First-principles data

compound	space group	system	theory	frequency below which heat is carried (50%) [cm-1]	frequency below which heat is carried (90%) [cm-1]
LiBeAs	P4/nmm	at 300 kelvin	DFT (r2SCAN)	88	162
V₃B₂	P4/mbm	at 600 kelvin	DFT (r2SCAN)	159	257
Li2BeSiS4	I-4	at 600 K	DFT (r2SCAN)	74	178
4H-SnS2	P63mc	at 600 K	r2SCAN+rVV10	57	134
Sr₂Al₆O₁₁	Pnnm	at 600 kelvin	DFT (r2SCAN)	111	545
SrMgGe	Pnma	at 300 kelvin	DFT (r2SCAN)	59	105
Mg₂ZrO₄	C2/m	at 300 kelvin	DFT (r2SCAN)	70	260
3R-Lu₂CCl₂	-	at 600 kelvin	r2SCAN+rVV10	59	166
monoclinic copper(II) niobate	P2₁/c	at 300 kelvin	DFT (r2SCAN)	61	212
neodymium oxyorthosilicate	P2₁/c	at 300 kelvin	DFT (r2SCAN)	51	150
bromapatite (Ca₅(PO₄)₃Br)	-	at 300 kelvin	DFT (r2SCAN)	55	200
BiAuO3	Pbcm	at 300 K	DFT (r2SCAN)	45	273
CoMn(PO₄)₂	P2₁/m	at 300 kelvin	r2SCAN+U	67	163
Na₂MnCl₄	Pbam	at 300 kelvin	r2SCAN+U	50	165
alpha-lead(IV) oxide	Pbcn	at 600 kelvin	DFT (r2SCAN)	52	208
Nd3UO6Cl3	P63/m	at 300 K	DFT (r2SCAN)	47	401
La₂O₂(O₂)	C2/m	at 300 kelvin	DFT (r2SCAN)	76	170
Ca6N2Te3	R-3c	at 600 K	r2SCAN+rVV10	48	173
Sr₃Rh₂O₆	R3̄c	at 600 kelvin	DFT (r2SCAN)	69	208
SnF4	I4/mmm	at 600 K	r2SCAN+rVV10	79	201
MgZn₂BeO₄	I4̄2m	at 600 kelvin	DFT (r2SCAN)	93	244
PdGaTeO₆	C2/c	at 300 kelvin	DFT (r2SCAN)	78	178
Sc₄C₃	I4̄3d	at 300 kelvin	DFT (r2SCAN)	118	263
lithium strontium orthosilicate	P3₁21	at 600 kelvin	DFT (r2SCAN)	66	220
BiIn2Se4	Imma	at 300 K	r2SCAN+rVV10	22	98
Ba₇Ti₂Nb₄O₂₁	R3̄m	at 300 kelvin	DFT (r2SCAN)	55	205
BT2	C2	at 300 kelvin	DFT (r2SCAN)	54	307
Ni₂WSe₄	I4̄2m	at 600 kelvin	r2SCAN+rVV10	40	98
trilithium borate	P2₁/c	at 600 kelvin	DFT (r2SCAN)	88	257
BaYGe4N7	P63mc	at 300 K	DFT (r2SCAN)	60	200
wolframite-type zinc tungsten oxide	-	at 600 kelvin	DFT (r2SCAN)	80	663
Mg3Ta2O8	Cmce	at 600 K	DFT (r2SCAN)	60	207